{"formula": "a-SiO2 surface at a coverage of 4.1 Si-CH3 nm⁻²", "case": "etch step (*O)2Si(CH3)2 + H2O(g) → (*O)Si(CH3)2(OH) + *OH (H2O breaking the Si-O back bond), at the Si that starts bonded to O at 1.64, O at 1.65, C at 1.84 and C at 1.85 Å, whose 1.64 Å bond breaks, 1.45 nm² cell", "xc": "rev-vdW-DF2//r2SCAN+rVV10", "remark": "r2SCAN+rVV10 missed its lab check on barriers; a higher saddle may lie on the way; may include the release of crowding strain; one patch of a glass that a learned potential made; one site of one small amorphous model", "barrier height ΔE‡ above the adsorbed pre-reaction complex [eV]": 1.43, "ΔE‡ measured from the separated reactants [eV]": 1.03, "activation energy of the reverse reaction [eV]": 1.41}
{"formula": "4H-SiC(0001), with one H on each top Si atom", "case": "reaction Si-H* + Si2Cl6 → Si-Si(SiCl3)Cl2* + HCl (ligand exchange on a hydrogen-ended surface; SiCl3 = trichlorosilyl), 0.98 nm² cell", "xc": "HSE06-D3(BJ)//r2SCAN+rVV10 with a ωB97M-V cluster correction", "remark": "not checked against measurements; on the hexagonally stacked one of this polytype's two terraces", "intrinsic activation energy (adsorbed state to transition state) [eV]": 3.82, "E(TS) − E(separated reactants) [eV]": 3.24, "reverse activation energy relative to the adsorbed products [eV]": 2.55, "overall barrier for reaction and desorption, taken as the largest uphill energy difference from any earlier to any later state [eV]": 3.82}
{"formula": "bare Mo(110) surface", "case": "reaction Mo(C6H6)2 → C12H11Mo* + H* (by C-H scission) at a full inhibitor layer of butanethiol (bound by BuSH → C4H9S* + ½ H2; 5.9 per nm²), 1.54 nm² cell", "xc": "optB88-vdW//r2SCAN+rVV10", "remark": "not checked against measurements; from a constrained structure, not a true saddle; the inhibitors move aside, over an unknown barrier", "barrier height measured from the adsorbed state [eV]": 7.03}
{"formula": "bare Ru(0001) surface", "case": "reaction C5H14NSi* + H2O → SiMe3(NMe2) + OH* at a full inhibitor layer of (dimethylamino)trimethylsilane (bound by SiMe3(NMe2) → SiC5H14N* + ½ H2; 1.9 per nm²), 1.57 nm² cell", "xc": "rev-vdW-DF2//r2SCAN+rVV10", "remark": "r2SCAN+rVV10 missed its lab check on layers' densities and losses", "barrier height measured from the adsorbed state [eV]": 0.94, "transition-state energy referenced to the reactants at infinite separation [eV]": 0.57, "ΔE, separated reactants → adsorbed products [eV]": -0.19, "reaction energy between isolated reactants and isolated products [eV]": 0.68, "reaction energy including product desorption, relative to the separated reactants, with the surface annealed [eV]": 0.61, "product desorption energy [eV]": 0.87}
{"formula": "AlN(0001) with 3/4 ML NH2 and 1/4 ML NH3 on the top-layer Al atoms", "case": "reaction N-H* + butanal → N-(butanal·H)*, 1.00 nm² cell", "xc": "HSE06-D3(BJ)//r2SCAN+rVV10", "remark": "r2SCAN+rVV10 missed its lab check on barriers; a lower, reacted state exists; the polar slab has an unscreened field", "barrier height measured from the adsorbed state [eV]": 0.73}
{"formula": "silicon (111) with a full monolayer of CH3, one on each top-layer atom", "case": "etch step (*Si)3Si(CH3) + HF(g) + H2O(g) → (*Si)2SiF(CH3) + *SiH + H2O(g) (HF breaking the Si-Si back bond, with H2O as the proton's relay), 1.15 nm² cell", "xc": "HSE06-D3(BJ)//r2SCAN+rVV10 with a ωB97M-V cluster correction", "remark": "r2SCAN+rVV10 missed its lab check on barriers", "barrier height ΔE‡ above the adsorbed pre-reaction complex [eV]": 3.37, "ΔE‡ measured from the separated reactants [eV]": 2.78, "reverse activation energy relative to the adsorbed products [eV]": 2.89}
{"formula": "amorphous TiO2 with 4.1 OH per nm²", "case": "reaction O-H* + HfCp2Cl2 → O-Hf(C5H5)Cl2* + CpH (with further changes of bonds; HfCp2Cl2 = dichlorobis(cyclopentadienyl)hafnium), 1.46 nm² cell", "xc": "r2SCAN+rVV10", "remark": "this method missed its lab check on barriers; one patch of a glass that a learned potential made", "barrier height measured from the adsorbed state [eV]": 0.74, "transition-state energy referenced to the reactants at infinite separation [eV]": -0.67}
{"formula": "amorphous Si3N4 functionalized with fluorine at 4.3 atoms/nm² and NH at 4.3 groups/nm²", "case": "reaction N-H* + HfCl4 → N-HfCl3* + HCl, 1.16 nm² cell", "xc": "optB88-vdW//r2SCAN+rVV10", "remark": "r2SCAN+rVV10 missed its lab check on barriers; its edge-sharing tetrahedra may be unusually reactive; one patch of a glass that a learned potential made; the slab has a lower form", "barrier height measured from the adsorbed state [eV]": 1.15, "transition-state energy referenced to the reactants at infinite separation [eV]": 0.16}
{"formula": "hydroxylated α-Al2O3(0001) surface (15.3 bridging OH nm⁻²)", "case": "reaction O-H* + (O)2AlMe* → (O)3Al* + CH4 (later ligand exchange; following O-H* + AlMe3 → O-AlMe2* + CH4 and then O-H* + O-AlMe2* → (O)2AlMe* + CH4; the grafted Al is bonded to one Al, two O and one OH of the surface), 1.37 nm² cell", "xc": "ωB97M-V//r2SCAN+rVV10", "remark": "r2SCAN+rVV10 missed its lab check on barriers", "forward reaction barrier, E_a,fwd [eV]": 2.21}
{"formula": "bare W(110) surface", "case": "reaction imidazole → N2C3H3* + H* (by N-H scission), 1.13 nm² cell", "xc": "r2SCAN+rVV10", "remark": "this method missed its lab check on barriers", "barrier height measured from the adsorbed state [eV]": 1.06, "transition-state energy referenced to the reactants at infinite separation [eV]": -1.78}
{"formula": "stepped Si(001)-(2×1) with rebonded SB steps, H-terminated except at the reaction site", "case": "reaction SiH4(g) → SiH3* + H* (dissociative adsorption) at two neighbouring rebonded atoms at a step's foot (bare Ge and bare Ge), 4.73 nm² cell", "xc": "RPBE//r2SCAN+rVV10", "remark": "r2SCAN+rVV10 missed its lab check on barriers", "ΔE‡ (from the adsorbed state) [eV]": 0.07, "apparent barrier referenced to separated reactants [eV]": 0.09, "reverse reaction barrier [eV]": 1.56}
{"formula": "Ge(100)-(2×1) passivated with one Cl per dimer atom (two per dimer)", "case": "etch step (*Ge)2GeCl2 + HCl(g) → (*Ge)GeCl3 + *GeH (HCl breaking the Ge-Ge back bond; once the site has reacted with 1 Cl2), 1.28 nm² cell", "xc": "HSE06-D3(BJ)//r2SCAN+rVV10 with a ωB97M-V cluster correction", "remark": "r2SCAN+rVV10 missed its lab check on barriers; a lower path may exist; includes the strain of a crowded layer", "barrier height measured from the adsorbed state [eV]": 1.24, "energy of the TS referenced to the separated reactants [eV]": 1.09, "E_a,rev [eV]": 1.69, "effective barrier, defined as the largest rise from any state to a later state [eV]": 1.24}